Simulation summary

Calculations on Co$_{2}$ZnGa$_{4}$Ge (P2) with r2SCAN+rVV10 yield an E$_{form}$ of -0.13 eV per atom.

Calculations on the (101) surface of In3SbS6 (P21/m) with DFT-r2SCAN (remark: perhaps lowered by a distortion) yield an E$_{surf}$ of 0.19 J m-2.

Calculations on a (130) slab of Nb$_{5}$C$_{4}$H (I4/m) with DFT-r2SCAN yield an E$_{surf}$ of 1.81 J m-2.

With r2SCAN+rVV10, we obtain for a (101) slab of CdBe$_{4}$Te$_{5}$ (P2$_{1}$) an E$_{surf}$ of 0.48 J m-2.

Calculations on Ca$_{2}$Pd$_{2}$Sb (P4/mbm) with DFT-r2SCAN yield a calculated density of 6.11 g/cc, a decomposition energy ΔE$_{d}$ (compound minus competing phases) of 137 meV atom⁻¹, a cohesive energy of the solid of 3.79 eV per atom and a DOS at the Fermi level of 0.49 per eV per atom.

With r2SCAN+rVV10, we obtain for a (112) slab of scheelite-type AgReO$_{4}$ an E$_{surf}$ of 0.41 J m-2.

With DFT-r2SCAN, we obtain for the (02-21) surface of TiMoC2 (R3m) an E$_{surf}$ of 3.23 J m-2.

With r2SCAN+rVV10, we obtain for a neutral Se monovacancy (V$_\text{Se}$) in HgInAsSe (R3m) (under selenium-rich conditions) a formation enthalpy of 1.91 eV.

With DFT-HSE06, we obtain for PbVO$_{3}$ (P4mm) a theoretical band gap E$_{g}$ of 3.18 eV.

With DFT-r2SCAN, we obtain for the (110) surface of Ca2Ag2InV3O12 (Cc) (remark: may be polar) an E$_{surf}$ of 0.75 J m-2.

Calculations on a neutral Cu monovacancy (V$_\text{Cu}$) in CuCd$_{2}$ZnS$_{4}$ (I$\bar{4}$2m) with DFT-r2SCAN yield a change in net spin moment caused by a single vacancy of 0.69 Bohr magnetons.

With DFT-r2SCAN, we obtain for YHf$_{2}$Zr$_{10}$C$_{8}$O$_{8}$ (R$\bar{3}$m) a G-modulus of 97 GPa and a Young's modulus E of 236 GPa.